DFT results

We ran HSEsol on MoSnS4 (P-6m2) and found that its calculated Eg (direct) is 1.461 eV.
We ran EAM (force field) on AgAl3 (P4/mmm) ((001) biaxial strain, ε = -1%) and found that its lowest zone-centre optic mode frequency (negative when imaginary) is 95.87 1/cm.
We ran DFT-PBEsol on TaHf2C3 (P-3m1) (on the lattice of TaNb2C3) and found that its mean nearest-neighbour (NN) spacing is 2.212 Å and its ⟨dNN⟩ (Hf site, 6-fold coordination) is 2.239 Å.
We ran SevenNet-0 (machine-learned potential) on ErTaC2 (R-3m) and found that its K0 is 194 GPa.
When PbCdSeTe (R3m) is calculated with DFT-PBEsol, the polycrystalline shear modulus in the Voigt-Reuss-Hill approximation is 22.12 GPa, the Young's modulus E in the Hill approximation is 58.33 GPa, the c11 is 80.88 GPa, the c12 is 38.44 GPa, the c13 is 41.96 GPa and the c33 is 75.36 GPa.
We ran r2SCAN+D3(BJ) on β-BiI (uniaxial strain ε = +1.5% along [100]) and found that its maximum distance from I to its first-shell neighbors is 3.125 Å.
We ran DFT-PBE on ordered W0.5Mo0.5O3 (Amm2) (at a pressure of 3 GPa) and found that its maximum distance from O to its first-shell neighbors is 1.900 Å and its volume change is -2.418 %.
When α-MoSi2 is calculated with PET-OMat-S (machine-learned potential), the polycrystalline shear modulus in the Voigt-Reuss-Hill approximation is 164.0 GPa, the Young's modulus E in the Hill approximation is 387.4 GPa and the total-energy difference E − E_P6222 is -39.84 meV atom⁻¹. In the lab, MoSi2 (I4/mmm) shows a shear modulus of 164.8 GPa (tetragonal, sample density 5.991 g/cm3, about 96% dense) and a Young's modulus of 421.69 GPa (293 K).
When Zn4SnGeSi2N8 (P1) is calculated with DFT-PBE, the electron effective mass is 0.22 m_e.
When FeCo3PdNi3 (P-4m2) (uniaxial strain ε = -2.4% along [001]) is calculated with PW91, the density of states within about 0.2 eV of the Fermi energy is 1.105 states/eV per atom, the spin polarization ratio near the Fermi energy is -67.57 % and the maximum spin magnetic moment on a single atom is 2.596 Bohr magnetons.
When TaNbO5 (Pm) ((010) biaxial strain, ε = +1.2%) is calculated with DFT-PBE (remark: doubtful), the hole effective mass (harmonic mean over directions) is 2.238 m_e.
We ran LAK on Au2Mg (I4/mmm) and found that its calculated electronic band gap is 0.00 eV.
We ran DFT-PBE on Mn3Co3Pt2 (P-4m2) (-0.5% uniaxial strain along [001]) and found that its lattice constant a is 3.699 Å, its unit cell dimension c is 7.590 Å, its crystallographic density Dx is 11.70 g cm⁻³, its mean nearest-neighbour (NN) spacing is 2.601 Å, its shortest Co–neighbor distance in the first coordination shell is 2.594 Å and its maximum distance from Co to its first-shell neighbors is 2.701 Å.
When ScInGa2O6 (P-3m1) is calculated with DFT-PBEsol, the lattice constant a is 3.308 Å, the unit cell dimension c is 11.87 Å, the crystallographic density Dx is 5.837 g cm⁻³ and the mean nearest-neighbour (NN) spacing is 1.979 Å.
When HfVNbN3 (Imm2) (at the lattice parameters of HfTiNbN3) is calculated with DFT-PBE, the density of states within about 0.2 eV of the Fermi energy is 0.451 states/eV per atom.
We ran DFT-PBEsol on hexagonal La2O3 (P-3m1) (+0.75% uniaxial strain along [1-100]) and found that its lattice constant a is 3.922 Å, its unit cell dimension c is 6.025 Å, its crystallographic density Dx is 6.781 g cm⁻³, its mean nearest-neighbour (NN) spacing is 2.417 Å, its shortest O–neighbor distance in the first coordination shell is 2.350 Å and its maximum distance from O to its first-shell neighbors is 2.728 Å. Experimentally, unstrained La2O3 (P-3m1) has a density of 6.58 g/cm³. Experimentally, unstrained La2O3 (hexagonal, P-3m1) has a = 3.937, c = 6.13 Å.
When LiOH (R3m) is calculated with DFT (r2SCAN), the lowest zone-centre optic mode frequency (negative when imaginary) is 365.6 1/cm and the mean clamped-ion dielectric constant is 2.408.
When Ba3CoGe5O14 (P321) is calculated with PBE+U, the atomic volume is 14.9 A^3/atom.
When Si4GeC2Sn (Pm) (+1.5% biaxial strain in the (100) plane) is calculated with SevenNet-0 (machine-learned potential), the atomic volume is 16.4 A^3/atom.
When ordered Ge1.5Si1.5N4 (Pm) (uniaxial strain ε = +3% along [100]) is calculated with HSE06@PBE, the calculated Eg (direct) is 4.431 eV.
When Hf2MoN3 (P-3m1) is calculated with revPBE, the density of states within about 0.2 eV of the Fermi energy is 0.486 states/eV per atom.
When KH2PO3Te (Cm) is calculated with DFT (r2SCAN), the atomic volume is 16.5 A^3/atom.
When Ti6InAlC2 (P4/mmm) (+2.25% [001]/[100] shear strain) is calculated with DFT-PBE, the density of states within about 0.2 eV of the Fermi energy is 0.626 states/eV per atom.
We ran DFT (r2SCAN) on TaSi (Cmmm) and found that its density of states within about 0.2 eV of the Fermi energy is 0.387 states/eV per atom and its ⟨vF⟩ is 8.814 10⁵ m/s.